When 2-atom Ti nanocluster on bare Si-Co-Si-terminated CoSi2(111) (lowest-energy 2D structure, lying flat) is calculated with r2SCAN+rVV10, the min. d(Ti–Ti), intracluster is 2.60 Å, the shortest interatomic distance to Co in the surface is 2.19 Å, the cluster net charge from Bader analysis is 2.13 e, the total Hirshfeld spin moment of the cluster is 1.5 μ_B and the E_adh, frozen free-cluster reference (positive = bound) is 9.47 eV.